We ran HSE06+D3(BJ) on an O vacancy near the interface of amorphous Al$_2$O$_3$ on monolayer MoS$_2$ (2.1 Å from interface 1 in a-Al$_2$O$_3$, coordinated by 3 Al) (remark: one site in one model; a metastable level; not converged with the cell's size; this method missed its lab check; includes rebonding) and found that its frozen-geometry 0 → +1 transition level above the valence-band top of monolayer MoS$_2$ is 0.18 eV, its relaxation energy after the vertical transition from charge 0 to +1 is 1.48 eV and its configuration-coordinate difference ΔQ between the +1 and 0 charge states is 3.4 amu^½ Å. We ran HISS on an As dangling bond (backed by one As, one Ga and one In) with added NH$_2$ near the interface of Al$_2$O$_3$ on As-terminated In$_{0.5}$Ga$_{0.5}$As(001) (in In$_{0.5}$Ga$_{0.5}$As, 1.3 Å from the lower As-terminated In$_{0.5}$Ga$_{0.5}$As(001)/Al$_2$O$_3$ interface (no. 2)) (remark: one site in one model; the site was built around H, so may be tight; a lower structure may be missing; the passivant also bonds to other atoms; its depth differs with its charge; not checked against measurements) and found that its energy released on binding a free NH$_2$ radical (positive if bound), charge 0 throughout is 2.90 eV, its NH$_2$-radical binding energy, positive if bound, Fermi level at the gap center of In$_{0.5}$Ga$_{0.5}$As is 2.44 eV and its E$_{bind}$ (> 0 for bound) with respect to free NH$_2$•, E$_F$ at CBM(In$_{0.5}$Ga$_{0.5}$As) is 2.02 eV. We ran r2SCAN ΔSCF on the O atom (of those within 4 Å) whose 1s level changes most at an O vacancy (charge +2) in amorphous multicomponent oxide with In, Ga and Zn cations in a mole ratio of 2:1:1 (remark: not checked against measurements; a learned potential made the glass; without the cell's charged background, about 0.2 eV higher per unit of positive charge; some sites aren't minima in HSE06; some sites include a lasting rearrangement of the glass) and found that its average O 1s binding energy of the 3 sites bonded to 3 In and 1 Ga minus the average for O in the defect-free film is 0.45 eV and its mean O 1s core-level binding-energy shift over the 6 sites bonded to 1 In, 1 Ga and 1 Zn (relative to the O mean in the defect-free film) is 0.33 eV. We ran RPBE//r2SCAN+rVV10 on the reaction OH(surface) + HBr(g) → Br(surface) + H2O(g) on restructured, hydroxylated h-La$_2$O$_3$(0001) surface bearing OH, after OH-to-Br exchange at 10.0 sites per nm² (1.20 nm² surface cell) (remark: not checked against measurements; a rebuilt layer, which a real surface needn't reach) and found that its avg. reaction energy, initial coverage 7.5 nm⁻², final coverage as stated is -0.64 eV. When the reaction Ti(N(CH3)2)2(NH2)Cl* → Ti(N(CH3)2)2(NH2)* + Cl* on TiN(100) is calculated with non-spin-polarized r2SCAN+rVV10//rev-vdW-DF2 in VASP (remark: the same calculation in rev-vdW-DF2 missed its lab check; these minima needn't be the lowest), the forward reaction barrier relative to the local minimum directly before the TS is 0.606 eV and the intrinsic reverse barrier from the local minimum adjoining the transition state on the product side is 0.210 eV. We ran HSE06 on a substitutional Co impurity at the Al site in rhombohedral perovskite LaAlO$_3$ (minimum-energy configuration at every charge state) (remark: rough, as the host's stress is far from linear; not checked against measurements) and found that its pressure coefficient of the (0/-1) charge transition level with respect to the valence band edge is 59 meV/GPa and its pressure dependence of the (0/-1) level depth below E$_C$, d(E$_C$ − E$_T$)/dP is -68 meV/GPa. When Cl diffusing interstitially in TiAlN$_2$ (#141) (stable site: Cl in place of N, N pushed out, slowest path, the [001] direction) is calculated with RPBE + harmonic transition-state theory on rescaled r2SCAN geometries and vibrations (remark: not checked against measurements; the small cell strains the interstitial, raising its energy; the small cell strains the saddle, raising its energy; a lower path may have been missed; most of the impurity would be trapped at vacancies, so a measured diffusivity would be lower), the log10 of the diffusion coefficient in m²/s at 100 °C is -54.4, the log10 of the diffusion coefficient in m²/s at 400 °C is -33.1, the log10 of the diffusion coefficient in m²/s at 800 °C is -23.3, the apparent activation energy of the diffusion coefficient at 400 °C is 3.52 eV and the common logarithm of the diffusion frequency factor D₀ in m²/s at 400 °C is -6.7. We ran r2SCAN on PBEsol geometries on LaSi$_2$ in the amorphous state (quenched from the melt) (remark: a learned potential made the glass) and found that its DOS at the Fermi level is 0.40 states/(eV atom) and its energy per atom above the I41/amd crystal is 0.247 eV atom⁻¹. When an In atom (bonded to 5 O; 3.18 Å from the defect) at an O vacancy with two H 2.1 and 4.1 Å away (charge +2; as one H on metal and a hydroxyl; the missing O was bonded to 1 In and 2 Ga; the metals nearest to the vacant site are Ga at 2.4 Å, In at 2.5 Å, Ga at 2.6 Å, In at 3.2 Å and In at 3.3 Å) in amorphous multicomponent oxide with In, Ga and Zn cations in a mole ratio of 3:2:1 is calculated with r2SCAN (remark: not checked against measurements; a learned potential made the glass; without the cell's charged background, about 0.2 eV higher per unit of positive charge; with the core hole its sign may differ), the In 1s binding energy shift without final-state effects, relative to the In average in the defect-free film is 0.54 eV and the In 1s binding energy shift in the initial-state approximation, relative to the same atom without the defect is 0.13 eV. We ran PBEsol on r2SCAN geometries on Ge diffusion by exchange with a vacancy in TiC (#225) (C-site substitutional–vacancy pair, vacancy also on the C site) (remark: not checked against measurements; activation energies built on it missed their lab check) and found that its activation energy for migration in three dimensions is 2.59 eV and its highest saddle-point energy for solute jumps, relative to the most stable solute–vacancy pair is 2.21 eV. When a substitutional Be impurity at the Al site in alpha-Al$_2$O$_3$ (charge -1, C3 symmetry, atom: the defect's Be, with 3 O as neighbours) is calculated with PBEsol at r2SCAN's lattice, the highest single-atom vibrational wavenumber with all other atoms frozen is 662 cm^-1. When a single Hf adatom on clean NiAl(110) is calculated with RPBE (remark: the same calculation in r2SCAN+rVV10 missed its lab check on metal adatoms), the energy change on adsorbing an isolated atom on the surface (negative if bound) is -4.314 eV. We ran HSE06 on a substitutional Au impurity at the Si site in 3C-SiC (3C polytype, charge +2, spin 1/2, about C3v symmetry, nucleus: C with 4 Si at 1.87 to 1.89 Å, 2.93 Å from the atom with the most spin, mean of 3 alike) and found that its A$_{iso}$(¹³C) is 10.9 MHz, its dipolar part of the ¹³C hyperfine interaction, (A∥ − A$_{iso}$)/2 is 4.15 MHz, its Voronoi atomic spin population ρ is 0.037 electrons, its local s-channel spin population (PAW-sphere projection) is 0.002 electrons and its p-orbital spin population in the atom's PAW sphere is 0.022 electrons. When Sc on Zr's site next to a vacancy of O in monoclinic ZrO2 (P21/c) (charge 0, spin 1/2, on the O site with 3 Zr at a mean 2.09 Å, about C1 symmetry, nucleus: Zr with 6 O at 2.04 to 2.26 Å, 3.45 Å from the atom with the most spin) is calculated with HSE06 (remark: hardly checked against measurements for such a metal; the orbital term is left out, and may be large; the isotropic part lacks core polarization), the axial hyperfine parameter b of ⁹¹Zr (defined by A∥ = a + 2b) is -11.4 MHz. We ran HSE06 on r2SCAN geometries on an In atom (bonded to 6 O at 2.04 to 2.59 Å) in a-InGaO (In:Ga = 1:1) (pristine, quenched model 5) (remark: such values missed their lab check, which had only other elements; a learned potential made the glass; the sign means little, as η is near 1) and found that its indium-115 quadrupolar coupling C_Q is -322 MHz. We ran r2SCAN+rVV10 on a single Ni adatom on Cu(100) under 1.5% of biaxial compression (remark: this method missed its lab check on metal adatoms) and found that its energy change on adsorbing an isolated atom on the surface (negative if bound) is -3.407 eV. When an F atom (bonded to Ta; 4.4 Å above the adsorbate-free surface's top heavy atom) of intact adsorbed TaF5 on bare Ir(111) (coverage 0.98 per nm²) is calculated with r2SCAN ΔSCF on r2SCAN+rVV10 geometries (remark: not checked against measurements), the initial-state part of the F 1s shift (relative to F bonded to Ta in gaseous TaF5, a mean over 5 such atoms, after adding the adsorbate-free surface's work function) is -0.95 eV. When the reaction MoO2(acac)2(g) + 6 SiH(CH3)3(g) → Mo(s) + 5 Si(CH3)3(OH)(g) + 3 CHCCCH(g) + SiO(g) + 7 H2(g) + CH4(g) (acac: acetylacetonate) is calculated with rev-vdW-DF2 (remark: this method missed its lab check, putting depositions too far uphill), the ZPE-uncorrected reaction energy (electronic energies only) is 12.71 eV, the Gibbs reaction energy at 200 °C, all gases at 1 bar each is 4.41 eV, the Gibbs reaction energy at 300 °C, all gases at 1 bar each is 2.96 eV and the Gibbs reaction energy at 400 °C, all gases at 1 bar each is 1.48 eV. When an ordered monolayer of the amine C10H6F17N (R-NH2 → RNH2*, R = 1H,1H,2H,2H-perfluorodecyl) on bare GeO$_2$(110) in the rutile structure (molecular coverage 2.24 nm⁻², 2 per periodic cell) is calculated with rev-vdW-DF2 (remark: this kind of calculation missed its lab check; sensitive to the slab's thickness; such tilts were far too large), the avg. tail tilt vs. surface normal is 56 degrees. We ran PBEsol ΔSCF on r2SCAN geometries on a defect pair of a substitutional Ga impurity at the Hf site and a substitutional Al impurity at the Zr site in ordered Hf$_{0.5}$Zr$_{0.5}$O$_2$ (#7) (polar orthorhombic phase, Hf and Zr in alternate (001) planes, charge -2, atom: O with 1 Al at 1.87 Å, 1 Ga at 1.91 Å and 1 Zr at 2.20 Å, 1.9 Å from the defect) (remark: such values missed their lab check) and found that its O 1s XPS chemical shift vs. the equivalent site in the defect-free crystal is -0.28 eV and its O 1s XPS chemical shift vs. the mean of all oxygen sites in the defect-free crystal is -0.50 eV. When a substitutional Ba impurity at the Mo site in rhombohedral MoS$_2$ is calculated with r2SCAN+rVV10 (remark: this charge state isn't settled), the d$_{NN}$(Ba–S) at q = -3 is 2.72 Å and the Δr(Ba) from the lattice site, q = -3 is 0.48 Å. When a defect pair of a substitutional F impurity at the O site and a substitutional Al impurity at the Si site in low quartz (SiO$_2$) (minimum-energy configuration at every charge state) is calculated with DD-r2SCAN (remark: the pair may not be bound; not checked against measurements), the lowest eigenvalue of the elastic dipole tensor in charge state -2, with the Fermi level at the VBM (positive for lattice expansion) is -2.7 eV, the elastic dipole P$_{mid}$ (intermediate eigenvalue, positive for outward expansion of the crystal), charge -2, E$_F$ = VBM is 3.9 eV and the P$_1$ in the -2 charge state for E$_F$ = E$_v$ (elastic dipole principal values ordered P$_1$ ≥ P$_2$ ≥ P$_3$, positive for dilatation of the crystal) is 6.5 eV. When the gas-phase dissociation YPhCl2 → YCl2 + Ph is calculated with r2SCAN-D4//ωB97X-D3(BJ) (remark: not checked against measurements), the bond dissociation energy (BDE) at 0 K is 3.26 eV. We ran transition-state theory on r2SCAN+rVV10 on the reaction O-H* + O-ZrCl3* → (O)2ZrCl2* + HCl (later ligand exchange; following O-H* + ZrCl4 → O-ZrCl3* + HCl; the grafted Zr is bonded to two O and one OH of the surface) on hydroxylated monoclinic HfO$_2$($\bar{1}$11), with 2.3 terminal OH and 2.3 bridging OH per nm² (1.31 nm² supercell) (remark: this method missed its lab check on barriers; a lower path may exist; the products lie above the transition state) and found that its log₁₀[k(100 °C)/s⁻¹] for the barrier-crossing step is -7.2, its log₁₀[k(200 °C)/s⁻¹] for the barrier-crossing step is -2.8, its log₁₀[k(300 °C)/s⁻¹] for the barrier-crossing step is 0.0 and its log₁₀[k(400 °C)/s⁻¹] for the barrier-crossing step is 2.0.